Simulation summary

r²SCAN predicts that the (110) surface of Ru2RhNi2Al5 (space group P4mm) (8.4 Å film) has a surface formation energy of 2.09 J/m2.